Crystal & Space group & System & Theory & Result \\
\hline
GeSiO$_4$ & Cmmm & -1.5% uniaxial deformation along [100] & rigid-ion Morse (force field) & E(ε) − E(0) 2.251 meV atom⁻¹; tension-positive uniaxial stress -5.525 GPa \\
nickel monoxide (NiO) & - & nanosheet, uniaxial ΔL/L$_0$ = +0.8% along the in-plane direction orthogonal to a shortest lattice vector & CHGNet 0.3.0 (machine-learned potential) & E(ε) − E(0) 0.168 meV atom⁻¹; σ$_{2D}$ (uniaxial, tensile positive) 0.399 N/m \\